Within rev-vdW-DF2, the bond scission of adsorbed MoO2Br2 that gives MoOBr2* and O* on molybdenum (110) (remark: this method missed its lab check; it probably has a faster way to split; further bonds break past the saddle) is found to have an E_a from the adsorbed reactant of 0.36 eV and an apparent activation barrier, referenced to the gas-phase reactant of -5.08 eV. the reaction NiCp(NO)* → Ni(Cp)* + NO* on Ni/Si-terminated NiSi(010) (axes b < a < c) was studied in rev-vdW-DF2 (remark: this method missed its lab check), where its E_a from the adsorbed reactant equals 0.29 eV and its apparent activation barrier, referenced to the gas-phase reactant equals -2.54 eV. the reaction HMe-amd* → Me-amd* + H* on Ir(111) (HMe-amd: N,N'-dimethylacetamidine, Me-amd: N,N'-dimethylacetamidinate) was studied in rev-vdW-DF2 (remark: this method missed its lab check), where its E_a from the adsorbed reactant equals 0.64 eV and its apparent activation barrier, referenced to the gas-phase reactant equals -1.60 eV. Within RPBE//rev-vdW-DF2, the reaction Ru(cymene)(chd)* → Ru(cyclo[C(C(CH3)2)CHCHC(CH3)CHCH])(chd)* + H* on Ru(0001) precovered with 5.7 NH per nm² (1.59 nm² cell, chd: 1,3-cyclohexadiene, cymene: p-cymene) (remark: the barrier may be too high, as the path starts above the reactants' lowest state; the reactant is unbound in this method, so this means little) is found to have an E_a from the adsorbed reactant of 2.47 eV. Within rev-vdW-DF2, C2H2* dissociation to 2 CH* on the Rh(111) surface covered with 6.0 CO per nm² (1.01 nm² cell) (remark: this method missed its lab check on clean surfaces' barriers) is found to have an E_a from the adsorbed reactant of 0.71 eV and an E_a of the reverse step, with the products adsorbed apart as the reference of 1.06 eV. the reaction CCCC* → 2 C2* on Si-terminated CoSi2(111) was studied in optB88-vdW//rev-vdW-DF2 (remark: the same calculation in rev-vdW-DF2 missed its lab check; the surface itself rearranges), where its E_a from the adsorbed reactant equals 0.56 eV. Within RPBE//rev-vdW-DF2, the reaction NH* → H* + N* on Al/Ni-terminated NiAl(110) precovered with 10.7 O per nm² (0.94 nm² cell) (remark: the surface itself rearranges; the layer rearranges into a higher form than its reference, and a lower one may exist) is found to have an E_a from the adsorbed reactant of 1.29 eV. CH3C(C)CH* → CH3CC* + CH* on Al-terminated RuAl(100) was studied in r2SCAN+rVV10//rev-vdW-DF2 (remark: the same calculation in rev-vdW-DF2 missed its lab check), where its E_a from the adsorbed reactant equals 1.68 eV. Within rev-vdW-DF2, the reaction AlHCl2* → AlCl2* + H* on Al-terminated θ-CuAl2(001) (remark: this method missed its lab check) is found to have an E_a from the adsorbed reactant of 0.44 eV and an apparent activation barrier, referenced to the gas-phase reactant of -1.28 eV. Al(C2H5)3F_ads → Al(C2H5)3_ads + F_ads on aluminum-terminated Al3Ti(110) was studied in r2SCAN+rVV10//rev-vdW-DF2 (remark: the same calculation in rev-vdW-DF2 missed its lab check; only an estimate, as no saddle converged; a reactant or product has no intact minimum), where its E_a from the adsorbed reactant equals 0.90 eV. Within RPBE//rev-vdW-DF2, H loss from CH2NH2* to give CH2NH* and H* on the Si-terminated (210) facet of TiSi (axis convention b < c < a) is found to have an E_a from the adsorbed reactant of 1.05 eV. Within optB88-vdW//rev-vdW-DF2, the CH2N(CH2)CHCH* → CH2NCH2* + C2H2* reaction on nickel-terminated δ-Ni2Si(100) (axes b < a < c) (remark: the same calculation in rev-vdW-DF2 missed its lab check) is found to have an E_a from the adsorbed reactant of 1.07 eV. splitting of chemisorbed Si2Cl6 into adsorbed SiCl2SiCl3 and a chlorine adatom on Si-terminated MoSi2(112) with the tetragonal structure was studied in optB88-vdW//rev-vdW-DF2 (remark: the same calculation in rev-vdW-DF2 missed its lab check; the saddle is mainly another motion than the bond's breaking), where its E_a from the adsorbed reactant equals 0.30 eV and its apparent activation barrier, referenced to the gas-phase reactant equals -0.43 eV. Al(CH3)I2* → AlI2* + CH3* on Al-terminated Al3Ta(110) was studied in rev-vdW-DF2 (remark: this method missed its lab check; the saddle has no imaginary mode on a rigid slab), where its E_a from the adsorbed reactant equals 0.67 eV and its apparent activation barrier, referenced to the gas-phase reactant equals -1.52 eV. the bond-breaking step that turns adsorbed CH3C(CH3)NH into adsorbed CH3C(CH3)N plus hydrogen adatom on N/Ti-terminated TiN(100) was studied in optB88-vdW//rev-vdW-DF2 (remark: the same calculation in rev-vdW-DF2 missed its lab check), where its E_a from the adsorbed reactant equals 1.14 eV and its apparent activation barrier, referenced to the gas-phase reactant equals 0.01 eV. bond scission in adsorbed SiH2F2 yielding SiHF2* + H* on the Si/Ti-terminated (131) plane of the C54 polymorph of TiSi2 (Miller indices for a < b < c) was studied in RPBE//rev-vdW-DF2, where its E_a from the adsorbed reactant equals 0.05 eV and its apparent activation barrier, referenced to the gas-phase reactant equals -0.51 eV. Within r2SCAN+rVV10//rev-vdW-DF2, the elementary step SiH2SiH2_ad → 2 SiH2_ad on Si-terminated Mo3Si(110) (remark: the same calculation in rev-vdW-DF2 missed its lab check; a lower path, on which other bonds change too, may exist) is found to have an E_a from the adsorbed reactant of 0.87 eV. the reaction PH3* → PH2* + H* on Ru/Si-terminated CsCl-type RuSi(110) was studied in optB88-vdW//rev-vdW-DF2 (remark: the same calculation in rev-vdW-DF2 missed its lab check; the saddle is mainly another motion than the bond's breaking), where its E_a from the adsorbed reactant equals 0.34 eV and its apparent activation barrier, referenced to the gas-phase reactant equals -1.07 eV. Within optB88-vdW//rev-vdW-DF2, HCO* → CO* + H* on the Mo/N-terminated β-Mo2N(001) surface (remark: the same calculation in rev-vdW-DF2 missed its lab check) is found to have an E_a from the adsorbed reactant of 0.41 eV. Within r2SCAN+rVV10//rev-vdW-DF2, the reaction CH2NH2* → CH2* + NH2* on W(110) (remark: the same calculation in rev-vdW-DF2 missed its lab check) is found to have an E_a from the adsorbed reactant of 0.78 eV. cyclo[C(CH2CH3)(SiH3)CHCHCHCH]* -> cyclo[C(CH2CH3)(SiH2)CHCHCHCH]* + H* on Si-terminated NiSi2(111) was studied in rev-vdW-DF2 (remark: this method missed its lab check), where its E_a from the adsorbed reactant equals 1.08 eV and its apparent activation barrier, referenced to the gas-phase reactant equals 0.21 eV.